DFT results

When a C atom (in C10H26MoN3O; bonded to N and 3 C; one of 2 alike) of the adsorbed product of the step O-Mo(NtBu)2(NMe2)* + H2O → O-Mo(NtBu)(NHtBu)(NMe2)(OH)* (earlier: Mo(NtBu)2(NMe2)2 binds at O-H and loses NMe2 as HNMe2) on α-cristobalite SiO2(101) with 4.9 single silanols per nm² (coverage 0.61 per nm²) is calculated with r2SCAN ΔSCF on r2SCAN+rVV10 geometries (remark: its lab check passed, but had no case like this; the product may have lower forms), the binding energy Eb of the carbon 1s level with respect to the vacuum level of the surface without adsorbates (calibrated to one measured line) is 291.69 eV.